Compound & Symmetry & Case & Method & Remark & Result & experiment \\
\hline
Cu8GaAl2 & P-1 & (100) surface, 3.5 Å film & DFT-HSE06 & - & density of states within about 0.2 eV of the Fermi energy 0.284 states/eV per atom & - \\
tetragonal ScHf$_4$Zn$_5$ & P4/mmm, no. 123 & (1 1 0) slab, film 9.2 angstroms in thickness & DFT-PBEsol & - & density of states within about 0.2 eV of the Fermi energy 0.967 states/eV per atom & - \\
trigonal ZrNb$_2$MoN$_4$ & P3m1, no. 156 & (11$\bar{2}$0) slab, film 4.5 angstroms in thickness & DFT-HSE06 & - & density of states within about 0.2 eV of the Fermi energy 0.364 states/eV per atom & - \\
tetragonal Ca$_4$La$_2$As$_3$O$_2$ & I4/mmm, no. 139 & (1 0 1) slab, film 8.9 angstroms in thickness & DFT-r2SCAN & - & density of states within about 0.2 eV of the Fermi energy 0.496 states/eV per atom & - \\
tetragonal Y$_4$RuPt$_3$ & P4/mmm, no. 123 & - & optPBE-vdW & - & density of states within about 0.2 eV of the Fermi energy 0.417 states/eV per atom & - \\
wurtzite MnTe & P63mc & - & optB86b-vdW & not the ground state & density of states within about 0.2 eV of the Fermi energy 0.720 states/eV per atom; average v$_F$ 1.301 10⁵ m/s; DOS spin polarization near E$_F$ -72.22 %; maximum local spin moment 4.266 μB & MnTe (NiAs type, P63/mmc): ordered moment 5 μB (for Mn) \\
tetragonal Sc$_5$GeTe$_4$ & I4/m, no. 87 & - & DFT-r2SCAN & - & density of states within about 0.2 eV of the Fermi energy 0.607 states/eV per atom & - \\
tetragonal V$_4$Ru$_4$Ni$_5$ & I4/m, no. 87 & (1 0 0) slab, film 9.2 angstroms in thickness & DFT (LDA) & - & density of states within about 0.2 eV of the Fermi energy 0.950 states/eV per atom & - \\
orthorhombic BaIr$_2$In$_5$ & Immm, no. 71 & (0 1 0) slab, film 11.8 angstroms in thickness & DFT-PBEsol & - & density of states within about 0.2 eV of the Fermi energy 0.542 states/eV per atom & - \\
tetragonal LaNiAs$_2$ & P4/nmm, no. 129 & - & DFT-HSE06 & - & density of states within about 0.2 eV of the Fermi energy 0.523 states/eV per atom & - \\
HfTiSi & - & (101) film, about 10 Å thick (on the ordered crystal's own axes), with V for the outermost Ti & DFT-PBEsol & - & density of states within about 0.2 eV of the Fermi energy 0.964 states/eV per atom; DOS spin polarization near E$_F$ -7.50 %; maximum local spin moment 1.422 μB & - \\
SrNiCu2 & R3m & - & MS1 & - & density of states within about 0.2 eV of the Fermi energy 0.450 states/eV per atom; average v$_F$ 5.527 10⁵ m/s & - \\
tetragonal CoPtCu & P4mm, no. 99 & (1 1 0) slab, film 7.6 angstroms in thickness & r²SCAN+rVV10 & - & density of states within about 0.2 eV of the Fermi energy 0.656 states/eV per atom; DOS spin polarization near E$_F$ -39.29 %; maximum local spin moment 2.151 μB & - \\
tetragonal FeAlGe & P4/nmm, no. 129 & - & rev-vdW-DF2 & - & density of states within about 0.2 eV of the Fermi energy 0.598 states/eV per atom & - \\
rhombohedral BaMgAuAg & R3m, no. 160 & (11$\bar{2}$0) slab, film 4.7 angstroms in thickness & DFT-PBEsol & - & density of states within about 0.2 eV of the Fermi energy 0.369 states/eV per atom & - \\
monoclinic La$_3$Au$_2$As$_4$ & C2/m, no. 12 & - & DFT (LDA) & - & density of states within about 0.2 eV of the Fermi energy 0.316 states/eV per atom & - \\